Simulation summary

1. SrCu$_{2}$Si in R$\bar{3}$m, rhombohedral, (0001) surface plane, half a plane of Sr termination above Cu: r²SCAN azimuthally averaged tensile surface stress 0.7 N/m
2. C15 CaPt$_{2}$ in Fd$\bar{3}$m, cubic, (100) surface plane, half a plane of Ca termination above 2 Pt: r²SCAN azimuthally averaged tensile surface stress 1.5 N/m
3. TiCrIn2F8 in P-1, triclinic, (010) slab, terminated by a half layer of In over 2 F: r²SCAN+U+rVV10 azimuthally averaged tensile surface stress 0.4 N/m
4. orthorhombic Cu$_{3}$AsS$_{4}$, (110) surface plane, CuS termination above CuS and CuS: r²SCAN azimuthally averaged tensile surface stress -0.4 N/m
5. NbGe$_{2}$ in P6$_{2}$22, hexagonal, (0001) surface plane, NbGe$_{2}$ termination above NbGe$_{2}$: r²SCAN azimuthally averaged tensile surface stress 2.7 N/m
6. ZrNb$_{5}$ in Cmmm, orthorhombic, (110) surface plane, half a plane of Zr termination above Nb: r²SCAN azimuthally averaged tensile surface stress 2.0 N/m
7. Rb$_{4}$Fe$_{2}$O$_{5}$ in C2/c, monoclinic, (010) surface plane, Rb termination above Rb and 2 O: r²SCAN+U azimuthally averaged tensile surface stress 0.6 N/m
8. InRu2O6 in P-3m1, (10-10) surface, ending in half a plane of O over half a plane of O, half a plane of InRu2, half a plane of O, half a plane of O and 2 O: r²SCAN azimuthally averaged tensile surface stress 0.5 N/m
9. NiPt$_{3}$ in Cmmm, orthorhombic, (001) surface plane, half a plane of NiPt termination above 2 Pt: r²SCAN azimuthally averaged tensile surface stress 2.6 N/m
10. Bi$_{2}$In$_{2}$Te$_{5}$ in P$\bar{3}$m1, trigonal, (10$\bar{1}$0) surface plane, Te (out of BiTe$_{2}$) termination above BiTe (out of BiTe$_{2}$) and In$_{2}$Te: r²SCAN+rVV10 azimuthally averaged tensile surface stress 0.4 N/m
11. SrAu$_{2}$ in Imma, orthorhombic, (101) surface plane, Sr termination above 2 Au: r²SCAN azimuthally averaged tensile surface stress 0.8 N/m
12. Gd$_{5}$In$_{3}$O in I4/mcm, tetragonal, (102) surface plane, Gd termination above In: r²SCAN azimuthally averaged tensile surface stress 0.4 N/m
13. D0a TiCu$_{3}$, (010) surface plane, half a plane of Cu termination above TiCu: r²SCAN azimuthally averaged tensile surface stress 0.8 N/m
14. In$_{3}$TeSe$_{3}$ in R$\bar{3}$, rhombohedral, (11$\bar{2}$3) surface plane, 2 Se termination above Se: r²SCAN+rVV10 azimuthally averaged tensile surface stress 0.6 N/m
15. Mn$_{3}$Sn$_{2}$Ge in P6/mmm, hexagonal, (10$\bar{1}$1) surface plane, half a plane of Mn termination above Sn: r²SCAN azimuthally averaged tensile surface stress 0.0 N/m
16. KYO$_{2}$ in R$\bar{3}$m, rhombohedral, (0001) surface plane, half a plane of K termination above O: r²SCAN (remark: The ionisation energy lies outside the usual range, so it may be wrong) azimuthally averaged tensile surface stress -0.1 N/m